Calculated properties

Task: estimate the HSE06 ΔSCF on r2SCAN+rVV10 geometries result for a surface F atom (bonded to Al; 1.0 Å above the adsorbate-free surface's top heavy atom) beside intact adsorbed BF3 on a-Al2O3 (7.2 F/nm²) (coverage 0.90 per nm²) (remark: its lab check passed, but had no case like this; one small patch, and a learned potential made the glass; the surface is metastable, as it has a lower form; a bond of the surface opens).
Answer: core-level F 1s binding energy (from the vacuum level of the adsorbate-free surface, calibrated to one measured line) 691.18 eV